DFT results

Fe2IrCu (Cmmm) by r2SCAN + SOC => magnetocrystalline anisotropy energy per unit volume 1.43 MJ/m³, magnetocrystalline anisotropy energy 0.23 meV per magnetic atom
C$_{4}$H$_{5}$NO$_{3}$ (P2$_{1}$2$_{1}$2$_{1}$) by r2SCAN+rVV10 => m$_{h}$* (∥ a) 12 m_e, hole mass along the b-axis 28 m_e, m$_{h}$* along c 32 m_e
KLiZrO$_{3}$ (Cmcm) by r2SCAN => first-neighbor distance r(Li–O) 1.85 angstrom, first-neighbor distance r(Zr–O) 2.12 angstrom, first-neighbor distance r(K–O) 2.83 angstrom
CrMn$_{2}$Fe$_{5}$ (I4/mmm) by r2SCAN => Cr 3d projected DOS at the Fermi level (states/eV per Cr atom) 0.40, Mn 3d projected DOS at the Fermi level (states/eV per Mn atom) 0.72, Fe 3d projected DOS at the Fermi level (states/eV per Fe atom) 0.72
TaSeCl (P2$_{1}$/m) by HSE06 => theoretical minimum direct band gap 0.39 eV, theoretical band gap including spin-orbit coupling 0.19 eV, theoretical direct band gap with SOC 0.32 eV
Na2Mg3Cl8 (R-3m) by r2SCAN => average Bader volume of Na 9.7 Å^3, average Bader volume of Mg 5.5 Å^3, average Bader volume of Cl 32.3 Å^3
Ru$_{5}$Al$_{4}$Sn (P4/mmm) by r2SCAN => CIELAB lightness L* 65, CIELAB a* -3, CIELAB b* -12, C* 12
Cs3PuNb2O8 (P-3m1) by r2SCAN shifted to the HSE06 gap => threshold energy for direct absorption of 1 per micrometer 3.78 eV, theoretical offset of the absorption onset above the band gap 0.25 eV, threshold energy for direct absorption of 10 per micrometer 5.10 eV, α$_{dir}$(589 nm) 0.00 per μm, ideal solar cell efficiency for a 0.5 μm thick absorber with direct absorption only 0.3 %
thallium antimony ditelluride (TlSbTe$_{2}$) (R$\bar{3}$m) by r2SCAN+rVV10 => average Bader volume of Tl 31.2 Å^3, average Bader volume of Sb 25.7 Å^3, average Bader volume of Te 38.1 Å^3
Sm$_{5}$Tl$_{3}$ (I4/mcm) by r2SCAN => atomic volume 29.9 Å³/atom
RhIr$_{5}$ (Cmmm) by r2SCAN => N(E$_{F}$) 0.89 per eV per atom
Cs2P2Se6 (Immm) by r2SCAN+rVV10 => conduction-band density-of-states effective mass 2.8 m_e, N$_{c}$ at room temperature 1.2e+20 cm⁻³, energy separation to the next conduction band 0.36 eV, hole eff. mass 1.0 m_e, m$_{h}$* (DOS) 2.9 m_e, valence-band effective DOS at room temperature 1.3e+20 cm⁻³
LaAu$_{2}$AlSi (P4/nmm) by r2SCAN => La 5d projected DOS at the Fermi level (states/eV per La atom) 0.61, La 4f projected DOS at the Fermi level (states/eV per La atom) 0.093, Au 5d projected DOS at the Fermi level (states/eV per Au atom) 0.088, Al 3p projected DOS at the Fermi level (states/eV per Al atom) 0.28, Si 3p projected DOS at the Fermi level (states/eV per Si atom) 0.31
Mg2Rh3Sn2 (R3m) by r2SCAN => CIELAB lightness L* 79, CIELAB a* 1, CIELAB b* 11, C* 11
CsBiZn$_{2}$Cl$_{8}$ (R$\bar{3}$) by r2SCAN+rVV10 => conduction-band density-of-states effective mass 1.0 m_e, N$_{c}$ at room temperature 2.7e+19 cm⁻³, energy separation to the next conduction band 0.25 eV, hole eff. mass 11 m_e, m$_{h}$* (DOS) 14 m_e, valence-band effective DOS at room temperature 1.3e+21 cm⁻³
Ba2CuTe2F2 (P-4m2) by r2SCAN+rVV10 => ε$_{1}$ at 633 nm 4.5, imaginary permittivity ε″ at 633 nm 2.1